Mg2SSe (space group R-3m, rhombohedral); PET-OMat-S (machine-learned potential); lowest zone-center optical phonon frequency (negative if imaginary): 128.2 cm-1
HfSeO, sheet; DFT-PBEsol; lowest zone-center optical phonon frequency (negative if imaginary): 129.2 cm-1
AuLi3 (space group Fm-3m, cubic); r²SCAN+D4 (remark: doubtful); lowest zone-center optical phonon frequency (negative if imaginary): 184.4 cm-1
SnSi2O6 (space group C2, monoclinic), -1.5% uniaxial strain along [100]; PET-MAD-S 1.6 (machine-learned potential); lowest zone-center optical phonon frequency (negative if imaginary): 114.7 cm-1
C, sheet, -1.2% biaxial strain in its plane; DFT-PBEsol; lowest zone-center optical phonon frequency (negative if imaginary): 870.5 cm-1
V2HfO6 (space group C222, orthorhombic); PET-OMat-S (machine-learned potential); lowest zone-center optical phonon frequency (negative if imaginary): 67.94 cm-1
vacancy-ordered double perovskite SnCs2Cl6 (space group Fm-3m, cubic), +1% biaxial strain in the (001) plane; PET-OMAD-S+D3(BJ) (machine-learned potential); lowest zone-center optical phonon frequency (negative if imaginary): 52.40 cm-1
Zn4SSeTe2 (space group Pm, monoclinic); PET-OMat-S+D3(BJ) (machine-learned potential); lowest zone-center optical phonon frequency (negative if imaginary): 24.43 cm-1
fluorite-type CoSi2, +2% biaxial strain in the (001) plane; PW91; lowest zone-center optical phonon frequency (negative if imaginary): 293.0 cm-1
gamma-Si3N4 (space group Fd-3m, cubic); DFT-PBE; lowest zone-center optical phonon frequency (negative if imaginary): 304.8 cm-1; ⟨ε∞⟩: 5.296 [measured: Si3N4 (amorphous): electronic permittivity 3.8]
Al2NP (space group P3m1, trigonal), at 15 GPa; PBE+D3; lowest zone-center optical phonon frequency (negative if imaginary): 137.6 cm-1
AlScIn2N4 (space group Pm, monoclinic); PET-OMat-S (machine-learned potential); lowest zone-center optical phonon frequency (negative if imaginary): 96.26 cm-1
CuPt-ordered In2PAs, +1% uniaxial strain along [0001]; DFT-PBE; lowest zone-center optical phonon frequency (negative if imaginary): 48.52 cm-1
InScN2 (space group C2/m); PET-MAD-S 1.6+D3(BJ) (machine-learned potential); lowest zone-center optical phonon frequency (negative if imaginary): 133.8 cm-1
WRu (space group P-6m2); SevenNet-0 (machine-learned potential); lowest zone-center optical phonon frequency (negative if imaginary): 67.79 cm-1
ZnCdTe2 (space group P3m1, trigonal); PET-OMAD-S+D3(BJ) (machine-learned potential); lowest zone-center optical phonon frequency (negative if imaginary): 31.06 cm-1